rhombohedral In2Al5P3Sb4 in R3m by HSE -> formation energy -0.32 eV per atom